First-principles data

crystal & case & theory & remark & thermochemical threshold energy at 0 K [eV] \\
\hline
gas-phase dissociative electron attachment e⁻ + CH2tBu → tBu⁻ + CH2 & parent molecule: neopentyl radical & B2GP-PLYP-D3(BJ)//ωB97X-D3(BJ) & not checked against measurements & 4.11 \\
the gas-phase dissociative ionization e⁻ + SeMe(NHMe) → Se(NHMe)⁺ + CH3 + 2 e⁻ & - & r²SCAN-D4//ωB97X-D3(BJ) & not checked against measurements & 10.17 \\
gas-phase CO⁺ formation via e⁻ + IrH(CO) → IrH + CO⁺ + 2e⁻ & - & r²SCAN-D4//ωB97X-D3(BJ) & not checked against measurements; includes a large, rough spin-orbit shift & 16.64 \\
the gas-phase dissociative electron attachment e⁻ + SnF3Br → SnF3 + Br⁻ & - & B2GP-PLYP-D3(BJ)//ωB97X-D3(BJ) & not checked against measurements & -0.19 \\
electron-induced loss of a singly charged hydrogen cation from gas-phase CH2FCF2 leaving neutral C2HF3 and 2 free electrons & parent molecule: 1,1,2-trifluoroethyl radical & r²SCAN-D4//ωB97X-D3(BJ) & not checked against measurements & 15.58 \\
gas-phase dissociative electron attachment e⁻ + n-C3F7I → C2F5 + CF2I⁻ & parent molecule: heptafluoro-1-iodopropane & ωB97M-V//ωB97X-D3(BJ) & not checked against measurements & 1.19 \\
the gas-phase dissociative ionization e⁻ + ZnMe(CH2tBu) → Zn(CH2tBu)⁺ + CH3 + 2 e⁻ & - & ωB97M-V//ωB97X-D3(BJ) & not checked against measurements & 9.88 \\
gas-phase dissociative ionization e⁻ + MoO2(acac) → MoO(acac) + O⁺ + 2 e⁻ & acac: acetylacetonato & B2GP-PLYP-D3(BJ)//ωB97X-D3(BJ) & not checked against measurements; a ground state's spin is unsure & 20.33 \\
gas-phase dissociative electron attachment e⁻ + SeMe → Se⁻ + CH3 & - & CCSD(T)//ωB97X-D3(BJ) & not checked against measurements & 0.66 \\
I⁻ + SnI3⁺ ion-pair channel of gas-phase SnI4 under electron impact & - & ωB97M-V//ωB97X-D3(BJ) & not checked against measurements & 7.02 \\
the gas-phase dissociative electron attachment e⁻ + GaHMe → GaH + CH3⁻ & - & CCSD(T)//ωB97X-D3(BJ) & not checked against measurements & 1.36 \\
the gas-phase dissociative electron attachment e⁻ + SiFBrI2 → SiFI2 + Br⁻ & - & B2GP-PLYP-D3(BJ)//ωB97X-D3(BJ) & not checked against measurements & 0.51 \\
e + FeCl(CO)2 → CO + FeCl(CO)+ + 2e (dissociative ionization, gas phase) & - & PBE0-D3(BJ)//ωB97X-D3(BJ) & not checked against measurements; a ground state's spin is unsure & 9.06 \\
gas-phase dissociative ionization e⁻ + AlCl2(OMe) → AlCl2 + OCH3⁺ (rearranged) + 2 e⁻ & - & ωB97M-V//ωB97X-D3(BJ) & not checked against measurements & 12.02 \\
dissociative electron attachment to gas-phase ZnFCl yielding ZnF⁻ + Cl & - & ωB97M-V//ωB97X-D3(BJ) & not checked against measurements & 2.42 \\
gas-phase dissociative electron attachment e⁻ + SnHMe3 → SnHMe2⁻ + CH3 & - & r²SCAN-D4//ωB97X-D3(BJ) & not checked against measurements & 1.12 \\
Zr(OH)⁺ formation from gas-phase ZrO(OH) (e⁻ + ZrO(OH) → Zr(OH)⁺ + O + 2e⁻) & - & ωB97M-V//ωB97X-D3(BJ) & not checked against measurements & 13.73 \\
the gas-phase dissociative electron attachment e⁻ + Zn(NCO) → Zn + NCO⁻ & - & r²SCAN-D4//ωB97X-D3(BJ) & not checked against measurements & -1.31 \\
the gas-phase dissociative electron attachment e⁻ + CFCl2I → CFCl2⁻ + I & - & PBE0-D3(BJ)//ωB97X-D3(BJ) & not checked against measurements & -0.06 \\
gas-phase PH3⁺ formation via e⁻ + Mo(CO)5(PH3) → Mo(CO)5 + PH3⁺ + 2e⁻ & - & ωB97M-V//ωB97X-D3(BJ) & not checked against measurements & 11.21 \\
gas-phase dissociative electron attachment e⁻ + ReO2Me → ReO2 + CH3⁻ & - & ωB97M-V//ωB97X-D3(BJ) & not checked against measurements & 3.41 \\
reaction Rh(CO)(PH3)(g) + e⁻ → Rh(CO)⁻(g) + PH3⁺(g) + e⁻ & - & ωB97M-V//ωB97X-D3(BJ) & not checked against measurements; unsure, as CCSD(T) disagrees & 10.32 \\
e + RuBr2(CO)4 → CO + RuBr2(CO)3+ + 2e (dissociative ionization, gas phase) & - & B2GP-PLYP-D3(BJ)//ωB97X-D3(BJ) & not checked against measurements & 10.23 \\
the gas-phase dissociative ionization e⁻ + SiH3Cl → SiH3 + Cl⁺ + 2 e⁻ & - & B2GP-PLYP-D3(BJ)//ωB97X-D3(BJ) & not checked against measurements & 17.46 \\
the gas-phase dissociative ionization e⁻ + SFCl → SCl + F⁺ + 2 e⁻ & - & CCSD(T)//ωB97X-D3(BJ) & not checked against measurements & 20.81 \\
e + CoCl(CO)3 → CO + CoCl(CO)2+ + 2e (dissociative ionization, gas phase) & - & r²SCAN-D4//ωB97X-D3(BJ) & not checked against measurements; a ground state's spin is unsure & 10.30 \\
gas-phase dissociative ionization e⁻ + SeCl(OEt) → Se(OEt) + Cl⁺ + 2 e⁻ & - & PBE0-D3(BJ)//ωB97X-D3(BJ) & not checked against measurements & 15.66 \\
the gas-phase ion-pair formation e⁻ + Si(vinyl)Cl → Si(vinyl)⁺ + Cl⁻ + e⁻ & - & r²SCAN-D4//ωB97X-D3(BJ) & not checked against measurements & 7.82 \\
dissociative electron attachment to gas-phase MnO2F yielding MnO2⁻ + F & - & PBE0-D3(BJ)//ωB97X-D3(BJ) & not checked against measurements; a ground state's spin is unsure & 1.77 \\
gas-phase dissociative ionization e⁻ + RuCp(CO) → Ru(CO)⁺ + Cp + 2 e⁻ & - & ωB97M-V//ωB97X-D3(BJ) & not checked against measurements; unsure, as CCSD(T) disagrees & 10.96 \\
the gas-phase dissociative ionization e⁻ + PtF4 → PtF3⁺ + F + 2 e⁻ & - & r²SCAN-D4//ωB97X-D3(BJ) & not checked against measurements; a ground state's spin is unsure & 14.75 \\
gas-phase dissociative ionization e⁻ + Se(SiMe3)F → SeF + SiMe3⁺ + 2 e⁻ & - & PBE0-D3(BJ)//ωB97X-D3(BJ) & not checked against measurements & 9.53 \\